delafossite CuYO$_2$ in R$\bar{3}$m, C incorporated on the O sublattice by r2SCAN with HSE06 band edges => free-to-bound emission linewidth at room temperature (hole capture in charge state -1) 0.43 eV
Ge$_5$Se$_6$(001) surface in C2/m, terminated by a half-occupied layer of Ge over 3 Se by r²SCAN => electron work function 4.9 eV